Computed values

Q: What does PBEsol ΔSCF on r2SCAN+rVV10 geometries give for an F atom (in F4P; bonded to P; F-P 1.59 Å; one of 2 alike) of reacted PF5 (split into F4HOP (with OH from the slab, with no bond to the surface) and F (on Al)) on hydroxylated α-Al2O3(0001) slab carrying 15.3 bridging OH groups per square nanometer of surface (coverage 0.73 per nm²) (remark: its lab check passed, but had no case like this; other products may be lower)?
A: The F 1s BE (vs. E_vac of the adsorbate-free surface, one-point calibration to experiment) is 691.44 eV.

Task: estimate the RPBE result for interstitial B diffusion in aluminum (path: the lowest for long-range travel).
Answer: Em 0.83 eV

Task: estimate the LAK on r2SCAN geometries result for a Zn atom (bonded to 5 O; 3.37 Å from the defect) at an O vacancy (charge 0; the missing O was bonded to 1 In, 1 Ga and 2 Zn; nearest metals Ga at 1.4 Å, Zn at 1.4 Å, In at 2.5 Å, Zn at 2.7 Å and Zn at 3.4 Å) in amorphous In-Ga-Zn-O (In:Ga:Zn = 1:3:2) (remark: such values missed their lab check; a learned potential made the glass).
Answer: nuclear quadrupole coupling constant C_Q of ⁶⁷Zn 25.3 MHz

Q: What does r2SCAN on r2SCAN+rVV10 geometries give for a C atom (in C3H7AlO; bonded to H, O and 2 C) of the adsorbed product of the step O-H* + O-AlMe(OiPr)* → (O)2Al(OiPr)* + CH4 (earlier: AlMe2(OiPr) monomer binds at O-H and loses Me as CH4) on amorphous SiO2 with 4.1 OH per nm² (coverage 0.69 per nm²) (remark: one small patch, and a learned potential made the glass; the surface is metastable, as it has a lower form; the product may have lower forms)?
A: The ground-state partial charge on C from Bader analysis is 0.53 e, the QTAIM charge of C in the presence of the core hole, including the hole's charge is -0.54 e and the gain in QTAIM electron population of the adsorbate due to the core hole (exaggerates the charge transfer) is 0.09.

Task: estimate the DFT (PBEsol) result for the band of the skeletal bend at W bonded to five F and two O (mixed with the skeletal bend at Hf bonded to F and six O; the 3rd highest in wavenumber of 3 such; one mode per cell) at the reacting site after the step O-H* + WF6 → O-WF5* + HF on hydroxylated monoclinic HfO2(-111) with terminal and bridging OH densities of 2.3 and 2.3 nm⁻² respectively (1.3 nm² cell) (remark: not checked against measurements; the product may have lower forms; less sure, as it couples to atoms that were held; rough, from few k-points).
Answer: infrared band strength per cell, summed over the two in-plane axes 15 km/mol

Q: What does transition-state theory on rev-vdW-DF2//r2SCAN+rVV10 give for the reaction Hf(NMe2)4 → C8H23HfN4* + H* (by C-H scission; Hf(NMe2)4 = tetrakis(dimethylamido)hafnium) at a full inhibitor layer of (dimethylamino)trimethylsilane (bound by SiMe3(NMe2) → SiC3H9* + C2H6N*; 1.3 per nm²) on bare C54-TiSi2(001) (1.57 nm² cell, gas at 10 Pa) (remark: not checked against measurements; assumes that the H is carried off; the slab has a lower form; with estimated vibrations)?
A: The log10 of the net rate per site in s⁻¹ at 150 °C, for this reaction in the absence of competing ones is -12.1, the log10 of the net rate per site in s⁻¹ at 250 °C, for this reaction in the absence of competing ones is -11.2 and the log10 of the net rate per site in s⁻¹ at 350 °C, for this reaction in the absence of competing ones is -10.5.

Q: What does rev-vdW-DF2 give for the band of the bend of NH bonded to Al and N (one mode per cell) at the reacting site after the step N2H4(g) → N2H3* + H* (at two bonded surface atoms (bare Al and bare N)) on clean AlN(10-10) (1.2 nm² cell) (remark: not checked against measurements; the product may have lower forms)?
A: The absolute IR intensity A per cell (E-field perpendicular to the surface) is 1.7 km/mol.

Task: estimate the harmonic transition-state theory on optB88-vdW//rev-vdW-DF2 result for the reaction H2O* + O* → 2 OH* on Ru(0001) precovered with 9.8 CO per nm² (1.02 nm² cell) (remark: the same calculation in rev-vdW-DF2 missed its lab check on clean surfaces' barriers).
Answer: log10 of the forward reaction rate per site in s⁻¹ at unit coverages and 200 °C 6.5, log10 of the forward reaction rate per site in s⁻¹ at unit coverages and 300 °C 7.6, log10 of the forward reaction rate per site in s⁻¹ at unit coverages and 400 °C 8.4 and lg(k_rev/s⁻¹) at 300 °C, site-normalised, unit coverages 7.9

Task: estimate the ωB97X-D3(BJ) result for gaseous FeMe⁻ (quintet, anion of: methyliron).
Answer: Hirshfeld partial charge on iron -0.56 e, sum of Hirshfeld atomic charges over the CH3 ligand -0.44 e, Hirshfeld spin population on the Fe atom 3.89 and Hirshfeld-partitioned spin population of the methyl fragment 0.11

Q: What does RPBE//rev-vdW-DF2 give for the surface reaction SiF_ads + H_ads → HF_ads + Si_ads on Ir(211) (remark: not checked against measurements)?
A: The surface reaction energy ΔE, each adsorbate in its own cell is 2.01 eV.

Q: What does ωB97M-V/SMD//B3LYP-D4 give for the aqueous cleavage of the Si-B bond of Si(OH)3-BH3⁻ (a cluster model of boron-doped silicon) by HF (3 further explicit waters, etchant at 1 mol/L, direct path with no adduct) (remark: this method missed its lab check)?
A: The effective activation Gibbs energy at 25 °C (maximum rise above the lowest preceding minimum, reactants included) is 78.3 kJ mol⁻¹, the decadic logarithm of the Eyring–Polanyi rate per bond in s⁻¹ at 25 °C with etchant at 1 mol dm⁻³ is -0.9 and the Eyring log(k2/M⁻¹ s⁻¹) per bond at 25 °C and infinite dilution is -0.9.

Q: What does DD-RSH-CAM give for a H_i center in hafnium silicate (I41/amd) (remark: a lower state may be missing; this method missed its lab check)?
A: The charge-state transition level (-/+) referenced to the VBM is 5.92 eV and the charge-state transition level (-/+) under the CBM is 2.94 eV.

Task: estimate the r2SCAN+rVV10//rev-vdW-DF2 result for NH adlayer on the N/Ti-terminated TiN(100) surface (1.07 nm² cell) (remark: not checked against measurements; the surface itself rearranges; may be far too high, as forms that rebuild the surface were set aside).
Answer: adlayer formation energy per adsorbate at 7.5/nm², with gaseous NH3 and H2 as reference states 0.85 eV

Task: estimate the ωB97M-V//ωB97X-D3(BJ) result for the gas-phase dissociative electron attachment e⁻ + AlH2(hmds) → AlH2⁻ + hmds (hmds: bis(trimethylsilyl)amido) (remark: not checked against measurements).
Answer: 0 K thermochemical threshold energy 3.74 eV

Task: estimate the r2SCAN+rVV10 result for the reaction Si-F + HF → Si-F + HF of one molecule with one Si-F bond in FSG (SiOF) with 7 at.% F (modeled as Si36F8O68) (at one 1.58 Å bond picked as typical, with the attacked Si bonded to F at 1.58, O at 1.60, O at 1.61 and O at 1.61 Å, and the leaving F to 1 Si, with the molecule beside it, before it reacts) (remark: the glass is a bond-switching model).
Answer: atoms-in-molecules (AIM) charge on the Si undergoing attack 3.28 e, leaving F Bader charge -0.85 e, Bader charge on the F atom of the molecule -0.78 e and transferred-H Bader charge 0.76 e

Task: estimate the LC-ωPBE-D3(BJ)/SMD//B3LYP-D4 with no outer waters result for the complex-formation step [Ru(NO3)2(H2O)4]⁺ + NO3⁻ → [Ru(NO3)3(H2O)3] + H2O in aqueous medium (ligand, in any protonation state: nitrate) (remark: the same calculation in ωB97M-V/SMD missed its lab check; the method's mean absolute error on like measurements is 8.8 log units).
Answer: base-10 logarithm of the binding constant K at 25 °C 2.8

Q: What does PBEsol with spin–orbit coupling + Landauer transport give for the hcp Ru(0001) / D022 Al3Hf(112) junction (listed from the bottom up, matched at 14:3 surface cells, strained by up to 2.9%, each crystal's close-packed rows turned from the last one's by 25°) (remark: the same calculation in r2SCAN missed its lab check on sharp joins of pure metals; an idealized interface)?
A: The area-specific resistance is 2.35 fΩ m², the average reflection probability R for electrons incident from the lower Ru side is 83.8 %, the mean electron reflection probability for incidence from the upper Al3Hf is 42.3 % and the Landauer conductance per unit area is 0.2687 ×10¹⁵ S/m².

Q: What does HSE06 on r2SCAN+rVV10 geometries give for AlN with 8.33% cation-site In doping in the layered-hexagonal (h-BN-type) phase, layers held planar (clamped to the wurtzite phase's (0001) plane at 0% biaxial strain, one quasi-random Al44In4N48 cell) (remark: not checked against measurements)?
A: The valence band maximum relative to that of the wurtzite film, aligned at the anions is 1.27 eV and the lowest unoccupied eigenvalue with the wurtzite film's set to zero (anion alignment) is 0.72 eV.

Task: estimate the DFT (PBEsol) result for t-phase HfO2 (P42/nmc) with 75 cation % Zr filled layer by layer into adjacent cation planes stacked along [100] of the polar phase (stress-free, Zr24Hf8O64 cell) (remark: not checked against measurements).
Answer: average ion-clamped dielectric constant ε∞ 5.49

Task: estimate the ωB97X-D3(BJ) result for gaseous P(NH2)⁺ (doublet, cation of: amidophosphorus).
Answer: zero-point vibrational energy (ZPVE) 0.703 eV

Task: estimate the r2SCAN on HSE06 geometries result for P on Ge's site next to a vacancy of Si in zinc-blende SiGe (F-43m) (an ordered alloy, charge 0, spin 1/2, about Cs symmetry, nucleus: Ge with 3 Si at 2.41 to 2.50 Å, 3.64 Å from the atom with the most spin, mean of 2 alike) (remark: rough, as it's sensitive to the k-mesh; the isotropic part lacks core polarization).
Answer: ⁷³Ge isotropic HF parameter a -26.4 MHz and b(⁷³Ge) (hyperfine tensor with A∥ = a + 2b) -1.29 MHz

Q: What does r2SCAN+rVV10 give for Be-doped anatase TiO2 (1 Be substituting for Ti and 1 interstitial Be per 8 formula units) (lowest arrangement found, stress-free, space group P1) (remark: not checked against measurements)?
A: The effective coordination number (ECoN) of Be is 3 and the maximum O displacement from the ideal position is 0.56 angstrom.

Task: estimate the ωB97M-V//PBE0-D3(BJ) result for the gas-phase reaction InH2(NiPr2) → InH3 + iPrN=CMe2 (remark: not checked against measurements).
Answer: ΔrH(298 K) 82.9 kJ mol⁻¹, Gibbs free energy change of the reaction at 298 K and 1 bar 32 kJ mol⁻¹, Gibbs free energy change of the reaction at 500 K and 1 bar -2 kJ mol⁻¹ and Gibbs free energy change of the reaction at 700 K and 1 bar -36 kJ mol⁻¹

Task: estimate the r2SCAN meta-GGA result for a Zn atom (bonded to 4 O; 2.32 Å from the defect) at interstitial H (charge -1; as H on metal; nearest metals Ga at 1.5 Å, Zn at 2.2 Å, Zn at 2.3 Å, Zn at 2.9 Å and Zn at 3.4 Å) in non-crystalline Ga-Zn oxide of metal composition Ga:Zn = 1:2 (remark: not checked against measurements; a learned potential made the glass; usually not the lowest form at this charge; without the cell's charged background, about 0.2 eV higher per unit of positive charge; with the core hole its sign may differ).
Answer: initial-state contribution to the Zn 1s binding energy shift from the average over Zn atoms in the defect-free film -0.47 eV and ΔEB(Zn 1s, initial state) with respect to the same site in the defect-free cell -0.24 eV